r2SCAN+rVV10 gives C9H6EuN3O7 in P-1, No. 2 a computed band gap of 0.25 eV. HSE06 hybrid DFT predicts that a random mixed crystal of SrMg2Sb1.476As0.524 in P-3m1, No. 164 has a computed band gap of 1.58 eV. HSE06 hybrid DFT predicts that a random mixed crystal of As0.25Al1.75O3 in R-3c, No. 167 has a computed band gap of 4.13 eV. HSE06 hybrid DFT predicts that a random alloy of SnS1.889Te0.111 in P-3m1 has a computed band gap of 1.70 eV. HSE06 hybrid DFT predicts that a random alloy of Pb0.891Mg0.109S in Fm-3m has a computed band gap of 1.20 eV. r2SCAN+rVV10 gives Br4 O1 Os1 Tl1 in C2/m, No. 12 a computed band gap of 0.00 eV. HSE06 hybrid DFT predicts that a random mixed crystal of Gd0.75In1.25O3 in Ia-3, No. 206 has a computed band gap of 3.36 eV. HSE06 hybrid DFT predicts that a random mixed crystal of Rh0.5Sb1.5Se3 in Pnma, No. 62 (remark: The cell didn't keep the structure that is given, since its atoms moved up to 1.2 Å from their sites, so its values are those of a distorted form) has a computed band gap of 0.47 eV.